First-principles data

Q: What does r2SCAN meta-GGA give for an O atom (bonded to 4 Zn at 1.91 to 2.12 Å) in amorphous Ga-Zn oxide (Ga:Zn = 1:5) (defect-free, quenched sample 4) (remark: such values missed their lab check; a learned potential made the glass; the sign means little, as η is near 1)?
A: The NQCC C_Q for ¹⁷O is -1.56 MHz and the η (EFG) is 0.99.

Q: What does HSE06 ΔSCF on r²SCAN+rVV10 geometries give for a surface Ge atom (bonded to H and 2 Ge, and to Ga of the adsorbate; 0.2 Å above the adsorbate-free surface's top heavy atom) beside reacted GaMe3 (split into C2H6Ga (on Ge) and CH3 (on Ge)) on H-covered Ge(100)-p(2×1) with all dimers doubly occupied (one H per dimer Ge) (coverage 0.78 per nm²) (remark: its lab check passed, but had no case like this; a 3p hole stands in for the 3d one; other products may be lower)?
A: The Ge 3d5/2 binding energy (referenced to the vacuum level of the adsorbate-free surface, calibrated to one measured line) is 33.68 eV and the Ge 3d5/2 binding energy shift relative to the substrate peak is -0.03 eV.

Task: estimate the r²SCAN on PBEsol geometries result for randomly placed interstitial N atoms in IrAl in Pm-3m (11.8 per 100 lattice sites, begun on the site that a learned potential chose) (remark: the interstitials may not be on their most stable site; many interstitials left their starting site).
Answer: density of states at the Fermi level 0.21 states/(eV atom)

Q: What does r²SCAN ΔSCF give for the Ga-C pair (GaAs–CAs) in zinc-blende GaAs (charge -1, atom: As with 4 Ga at 2.45 to 2.51 Å, 3.9 Å from the defect) (remark: such values missed their lab check; one k-point can split like atoms by about 0.3 eV)?
A: The As 3d XPS chemical shift relative to the defect-free host is -0.39 eV, the initial-state contribution to the As 3d core-level shift relative to the perfect crystal is -0.36 eV and the final-state term of the As 3d CLS (referenced to the defect-free bulk) is -0.03 eV.

Q: What does ωB97X-D3(BJ) give for the reactant complex of the gas-phase ligand exchange Cu(iPr-amd) + Al(N(CH3)2)3 → Cu(N(CH3)2) + Al(N(CH3)2)2(iPr-amd) (singlet; iPr-amd: N,N'-diisopropylacetamidinate)?
A: The length of the Cu–N bond that is cleaved in the reaction is 1.93 Å, the Mayer bond order of the reaction's scissile Cu–N bond is 1.00, the length of the Al–N bond that is cleaved in the reaction is 1.86 Å, the Mayer bond order of the reaction's scissile Al–N bond is 0.79, the r(Cu–N) for the bond made in the reaction is 1.96 Å and the MBO of the Cu–N bond that forms in the reaction is 0.49.

Q: What does CCSD(T)//ωB97X-D3(BJ) give for In(CH<sub>3</sub>)<sub>3</sub> + GeH<sub>4</sub> → InH(CH<sub>3</sub>)<sub>2</sub> + GeH<sub>3</sub>CH<sub>3</sub> (gas-phase ligand exchange) (remark: not checked against measurements; its basis overbinds saddles with such heavy atoms, so the barrier is probably too low)?
A: The enthalpic barrier at 298 K from infinitely separated reactants along the singlet reaction path is 135.7 kJ/mol.

Task: estimate the HSE06 hybrid DFT result for D1a Ni<sub>4</sub>W (remark: not checked against measurements; this method has a lower state, which isn't used).
Answer: A<sub>FS</sub> (sum of spin-up and spin-down) 25.7 Å⁻², Fermi velocity averaged over the Fermi surface 4.25 ×10⁵ m/s and density of states at the Fermi level 0.488 states/(eV atom)

Task: estimate the HSE06 (relaxed in HSE06) result for H interstitial in 4:1:1 (In:Sn:Zn) amorphous In-Sn-Zn oxide (remark: a learned potential made the glass; the activation energy is too high, to judge by measurements on In-Ga-Zn oxides).
Answer: standard deviation among samples of the long-range migration barrier measured from the deepest site, charge +1 0.14 eV

Task: estimate the RPBE result for an isolated P adatom on the bare NiAl(110) surface (remark: the same calculation in r2SCAN+rVV10 missed its lab check on barriers).
Answer: lowest hopping diffusion barrier 0.626 eV

Q: What does optB88-vdW on rev-vdW-DF2 geometries give for an ordered monolayer of the alkyne C10H18 (R-C≡CH → RCC* + ½ H2, R = octyl) on bare Ag(111) surface (4.63 molecules per nm², 1 per cell) (remark: not checked against measurements)?
A: The average reaction energy per adsorbate (uncoated surface and gas as reference, negative = favourable) is -0.94 eV.

Task: estimate the PBEsol on r²SCAN geometries result for Li incorporated on the Hf sublattice (LiHf) in HfC in Fm-3m, cubic (rich limits set by the pure elements or spontaneous vacancies, ignoring other compounds) (remark: not checked against measurements).
Answer: Li impurity formation energy in the Hf-rich limit, referenced to bulk Li 5.53 eV and Li impurity formation energy in the C-rich limit, referenced to bulk Li 4.32 eV

Task: estimate the HSE06 hybrid DFT result for Ir on Sc's site in ScAl7N8 in Cm (an ordered alloy).
Answer: zero-phonon line energy E<sub>ZPL</sub> for capture of an electron by the defect with charge +1 2.74 eV, E<sub>rel</sub> (e⁻ capture at q = +1) 0.75 eV, mean phonon energy ħω for electron capture at q = +1 91 meV, lower bound to the Huang-Rhys S factor for electron capture at a centre in charge state +1 8.2, classical electron capture barrier for charge state +1 1.33 eV and vertical emission energy for radiative electron capture by the +1 state 1.99 eV